Simulation summary

crystal; space group; system; functional; remark; result
RaCa2La9Cu6N12; No. 38; -; r²SCAN; -; magnetic moment per atom 0.0 μ_B/atom
Ba4Sr12LaAsS16; P-1; -; HSE06; -; calculated smallest direct band-gap energy Eg,dir 1.66 eV
NaSc7Ta4WC9F6; No. 1; -; r²SCAN; -; "ρ_calc 6.88 g cm⁻³; ΔE vs. competing phases 0 meV atom⁻¹; atomization energy per atom 6.89 eV/atom; density of states at the Fermi energy 0.03 per eV per atom"
BiInF8; No. 15; -; HSE06+D3; -; "calculated smallest direct band-gap energy Eg,dir 5.10 eV; calculated energy gap including spin-orbit interaction 5.14 eV; ρ_calc 4.62 g cm⁻³; ΔE vs. competing phases 7 meV atom⁻¹"
YThSi2; No. 51; -; r²SCAN; -; average volume per atom 23 A^3/atom
Li2GeSe3; No. 36; -; HSE06; -; calculated smallest direct band-gap energy Eg,dir 2.89 eV
ErOs; No. 221; -; r²SCAN; -; average volume per atom 19 A^3/atom
Li24CuZn7P4; P3m1; -; r²SCAN; -; "ρ_calc 2.71 g cm⁻³; ΔE vs. competing phases 26 meV atom⁻¹; atomization energy per atom 2.23 eV/atom; density of states at the Fermi energy 0.14 per eV per atom"
Mg2ZnO3; No. 139; -; HSE06; -; calculated bandgap energy 4.3 eV
CsSc2W6Si6N18; No. 12; -; r²SCAN; -; "elongation of the equilibrium crystal shape 1.04; degree of flatness of the equilibrium particle shape 18.94; degree of sphericity of the equilibrium crystal habit 0.30"
ScAl(BO3)2; No. 148; -; r²SCAN; -; magnetic moment per atom 0.0 μ_B/atom
MgNi2Ga(110) surface; No. 225; -; RPBE; -; "RPBE adsorption energy of H -0.55 eV; CH3 adsorption energy using the revised PBE functional of Hammer, Hansen and Nørskov 1.00 eV; RPBE adsorption energy of H relative to that of CH3 -1.55 eV"
Ba2PbTiO6; No. 7; -; r²SCAN; -; bulk elastic modulus 109 GPa
Cs2PbHf2O6; R3; -; r²SCAN; -; magnetic moment per atom 0.0 μ_B/atom
NaBaB5O9; No. 14; -; GW (G0W0 from r2SCAN); -; calculated bandgap energy 8.2 eV
Co3NiAlSi3; No. 146; -; r²SCAN; -; E_f -0.5 eV/atom
KGdO2; No. 166; -; an estimate of Ce³⁺'s light (r2SCAN+U ΔSCF and a learned potential's force constants, scaled to measurement); -; est. Ce(III) 5d-to-4f transition energy in emission 1.99 eV
LiCuZnGeO4; No. 7; -; HSE06; -; "calculated smallest direct band-gap energy Eg,dir 1.83 eV; calculated energy gap including spin-orbit interaction 1.70 eV"
LiMg4Zn2AlO8; No. 139; -; r2SCAN+rVV10; -; magnetic moment per atom 0.0 μ_B/atom
Pb7GdTh8Cl48; No. 147; -; r2SCAN+rVV10; -; average volume per atom 31 A^3/atom
CsNdSe2(10-17) surface; No. 166; -; r2SCAN+rVV10; -; surface formation energy 0.5 J/m²
Sc2GaTe(010) surface; No. 63; -; r²SCAN; -; surface formation energy 0.2 J/m²
Hf4In2AlN2; P63/mmc; (0001) surface; r2SCAN+rVV10; -; vacuum work function 4.1 eV
Ti2NbAu2B4; P21/m; (001) surface; r²SCAN; on (001), next to Au; "r2SCAN E_act for surface dissociation of H2O (gas-phase initial state) 1.24 eV; activation barrier Ea for H2O(ads) dissociation calculated with the r2SCAN functional 1.53 eV; ETS(H2O dissociation, r²SCAN) 1.24 eV; r2SCAN energy of H2O fragments coadsorbed on neighboring sites 0.63 eV"
chalcopyrite-type BeSiP2(110) surface; -; slab: large; the study of adsorption in HSE06+D4 (starting from r2SCAN's structures); -; H adsorption energy (HSE06+D4) -0.37 eV
Tl2Sc2Hf2N3; P-3m1; no spin; r²SCAN; -; average volume per atom 16 A^3/atom
Ta2Co3Si(10-13) surface; No. 194; -; r²SCAN; -; surface formation energy 2.9 J/m²
Bi3Sc2Al3O12; No. 230; -; HSE06; -; calculated smallest direct band-gap energy Eg,dir 4.66 eV
Hf2RuBi2; I4/mmm; -; r²SCAN; -; E_f -0.4 eV/atom
K2MgSnO4; No. 13; -; HSE06; -; "calculated smallest direct band-gap energy Eg,dir 4.65 eV; ρ_calc 4.42 g cm⁻³; ΔE vs. competing phases 25 meV atom⁻¹"
TaWSe4; P2/m; (001) surface; r2SCAN+D4; -; surface formation energy 0.2 J/m²
HfGe2; No. 70; -; r²SCAN; -; "ρ_calc 10.19 g cm⁻³; ΔE vs. competing phases 48 meV atom⁻¹; atomization energy per atom 5.14 eV/atom; density of states at the Fermi energy 0.32 per eV per atom"